Ga4NP2Sb (space group P3m1), (11-20) surface, 9.5 Å film by hybrid DFT (HSE06) => CBM depth below vacuum 3.61 eV
Cd4HgSeTe4 (space group Imm2), (100) surface, 9.1 Å film by HSEsol => CBM depth below vacuum 3.94 eV
(100)-oriented lead tetroxide surface (space group Pbam), 10.2 Å thick film by HISS => CBM depth below vacuum 4.26 eV
(010)-oriented ordered In0.8Ga0.2P0.8As0.2 surface (space group Imm2), 6.2 Å thick film by DFT (r2SCAN) => CBM depth below vacuum 4.73 eV
(11-20)-oriented HgGeS surface (space group P3m1), 7.1 Å thick film by DFT (PBEsol) => CBM depth below vacuum 4.18 eV
ScBiO3 (space group Pnma), (100) surface, 11.7 Å film by DFT (PBEsol) => CBM depth below vacuum 3.26 eV
(010)-oriented ordered Zr0.5Ti0.5O2 surface (space group P2/c), 5.1 Å thick film by DFT (PBEsol) => CBM depth below vacuum 4.32 eV
(100)-oriented ordered K0.6Na0.4I surface (space group Immm), 9.5 Å thick film by DFT (r2SCAN) => CBM depth below vacuum 1.64 eV